Within rev-vdW-DF2, Si2Cl6 adsorbed on Co/Si-terminated CoSi(100) precovered with 3.4 PF3 per nm² (1.17 nm² cell) (remark: this method missed its lab check on clean surfaces) is found to have an E_ads (negative if bound) of -1.05 eV.
SiH3N(CH3)2/Si-terminated CoSi2(111) with an Cl precoverage of 9.0 nm⁻² (supercell area of 1.12 nm²) was studied in optB88-vdW//rev-vdW-DF2 (remark: the same calculation in rev-vdW-DF2 missed its lab check on clean surfaces; the surface itself rearranges; may include a further rebuilding of the surface), where its E_ads (negative if bound) equals -0.55 eV.
Zr on In's site next to interstitial F in bixbyite In2O3 [Ia-3] (charge +1, spin 1/2, on the In site with 6 O at a mean 2.19 Å, about C1 symmetry, nucleus: O with 2 In at 2.13 to 2.33 Å, 1 Zr at 2.14 Å and 1 F at 2.23 Å, with the most spin) was studied in r²SCAN on HSE06 geometries (remark: a lower, rearranged state exists), where its ¹⁷O NQCC equals -11.3 MHz and its N↑ − N↓ in the atom's Voronoi cell equals 0.759 electrons.
HfO2:(Sc,Mo) in the polar Pca2₁ phase, on 12.5% and 6.25% of cation sites respectively (no applied stress, one quasirandom Hf26Sc4Mo2O64 supercell, single-domain homogeneous reversal by way of the T phase (P4_2/nmc)) was studied in LDA (remark: not checked against measurements; the tetragonal structure is distorted), where its ΔEsw (switching barrier) equals 55.7 meV per formula unit, its energy of the switched state referenced to the as-built state, dopants staying on the same sites equals 1.0 meV per formula unit and its half of the polarisation reversal 2P_s along the c-axis equals 54.5 μC/cm2.
Within RPBE//rev-vdW-DF2, the reaction Si2H6* → SiH3SiH2* + H* on Ru/Si-terminated CsCl-type RuSi(110) precovered with 7.2 Cl per nm² (supercell area of 0.97 nm²) (remark: the surface itself rearranges; an adsorbate has partly split; the layer rearranges into a higher form than its reference, and a lower one may exist) is found to have a reverse activation energy relative to the separately adsorbed products of 0.37 eV.
Within DD-PBE0, interstitial Cl in amorphous In-Ga-Zn oxide (In:Ga:Zn = 3:2:1) (at a site where it rests at charge -1 as a chloride ion, with Cl bonded to In at 2.60 Å, In at 2.85 Å, Fermi level at the conduction band minimum, against ½Cl2) (remark: a learned potential made the glass; not checked against measurements; one site in one model; includes a lasting rearrangement of the glass) is found to have an E^f (q = -1) of -0.85 eV.
Within HSE06, a C–Si defect pair (C_O–Si_Zr) in monoclinic zirconia (charge -1, spin 1/2, on the O site with 4 Zr at a mean 2.21 Å, about C1 symmetry, nucleus: Zr with 6 O at 2.03 to 2.35 Å and 1 C at 2.35 Å, 2.35 Å from the atom with the most spin) (remark: this charge is never the stable one; the isotropic part is numerically unsure by about 3 MHz; the isotropic part lacks core polarization) is found to have an A(⁹¹Zr) principal value (smallest in magnitude) of -5.86 MHz, a ⁹¹Zr principal hyperfine coupling constant of intermediate magnitude of -7.73 MHz and a largest-magnitude principal value of the ⁹¹Zr hyperfine tensor of -17.4 MHz.
Within rev-vdW-DF2//r²SCAN+rVV10, BCl3 adsorption on SH- and H-covered Ge(100)-2×1, one SH and one H per dimer, all SH on the same side of the row (molecular adsorbate, areal density 0.78 nm⁻²) (remark: not checked against measurements) is found to have an adsorption energy E_ads (negative = exothermic) of -0.56 eV.
I migration by the interstitial mechanism in TaN [P-62m] (at rest I takes a site of N and pushes that atom out, in the fastest direction, along [001], under 1 bar of I2, as if the solution stayed dilute and no compound formed) was studied in r²SCAN + harmonic transition-state theory (remark: not checked against measurements; the small cell strains the interstitial, raising its energy; the small cell strains the saddle, raising its energy; one saddle of the network is mostly a move of host atoms, with an assumed prefactor; a lower path may have been missed), where its log₁₀ of the permeability Φ (atoms m⁻¹ s⁻¹) at 100 °C equals -210.6, its log₁₀ of the permeability Φ (atoms m⁻¹ s⁻¹) at 400 °C equals -109.3 and its log₁₀ of the permeability Φ (atoms m⁻¹ s⁻¹) at 800 °C equals -62.3.
Within PBEsol on HSE06 geometries, Ge on Y's site next to Si on Y's site in cubic Y2O3 [Ia-3] (charge +1, spin 1/2, on the Y site with 6 O at a mean 2.28 Å and the Y site with 6 O at a mean 2.28 Å, about C1 symmetry, nucleus: O with 1 Ge at 1.82 Å and 2 Y at 2.24 to 2.30 Å, 1.82 Å from the atom with the most spin) (remark: this charge is never the stable one) is found to have a ¹⁷O isotropic hyperfine coupling constant of -42.0 MHz, an anisotropic ¹⁷O hyperfine coupling constant b (A∥ = a + 2b) of -14.4 MHz, a ¹⁷O NQCC of -5.17 MHz and a N↑ − N↓ in the atom's Voronoi cell of 0.094 electrons.
Within r²SCAN ΔSCF, an In atom (with a share of the trapped electrons; neighbours O at 2.14, 2.15 and 2.35 Å; nearest metal Zn at 2.71 Å; 3.26 Å from the defect) at interstitial H (charge -1; as a hydroxyl; nearest metals Ga at 2.3 Å, Zn at 2.4 Å, In at 2.9 Å, Zn at 3.1 Å and In at 3.3 Å) in amorphous oxide with a metal composition of In:Ga:Zn = 2:1:2 (remark: not checked against measurements; a learned potential made the glass; the structure isn't a minimum in HSE06; metals trap two of the electrons, and in HSE06 such forms are almost never as stable as charge +1; includes a lasting rearrangement of the glass; without the cell's charged background, about 0.2 eV higher per unit of positive charge) is found to have an In 3d chemical shift in binding energy, referenced to the average of all In sites in the defect-free film of -0.31 eV.
Ru-site Ge in amorphous Ru50Ti50 (site-averaged) was studied in PBEsol on r²SCAN geometries (remark: the same calculation in r2SCAN missed its lab check; a learned potential made the glass; sites were chosen for an easy hop of the host's atom), where its activation energy offset from ruthenium self-diffusion by vacancy hopping (migration energy difference minus vacancy binding energy) equals -0.27 eV.
Within ωB97X-D3(BJ), the transition state for conversion of TaBr4I and HI into TaBr3I2 and HBr by homogeneous vapor-phase protonolysis (singlet-state reaction) is found to have an unsigned imaginary frequency νi of 512 cm-1 and a Hirshfeld charge of the first reactant fragment of -0.04 e.
Within r2SCAN, Cr at the Σ5 (210)[001] symmetric tilt grain boundary in fcc Cu (substituting for Cu 1.1 Å from the boundary plane, one solute atom per 0.86 nm²) (remark: this method missed its lab check) is found to have an energy of the segregated solute minus that of the solute on a substitutional site in bulk Cu of 0.17 eV.
a near-interface Si dangling-bond defect (two Ge neighbors, one O neighbor) in HfO2/SiO2/strained Si0.75Ge0.25(001) (lattice-matched in plane to Si) (0.4 Å into the Si0.75Ge0.25 from interface 4, the lower (001) face of Si0.75Ge0.25 against SiO2, total charge 0, reaction: Si• + HF → Si-F + H) was studied in r2SCAN (remark: one path at one site in one model; the released atom ends up bonded, not free; an end point may not be fully relaxed; not checked against measurements), where its energy change from the isolated neutral dangling bond and gaseous HF to the final state equals -2.01 eV.
Within RPBE//r²SCAN+rVV10, the reaction O-H* + TaCl5 → O-TaCl4* + HCl (first ligand exchange) on hydroxylated hexagonal La2O3(0001), with 10.0 OH per nm² (1.20 nm² cell) (remark: not checked against measurements) is found to have an E_rxn (separated products vs. separated reactants) of -1.23 eV, a reaction energy from separated reactants to adsorbed products, before desorption of -1.30 eV and a desorption energy of the gaseous product of 0.08 eV.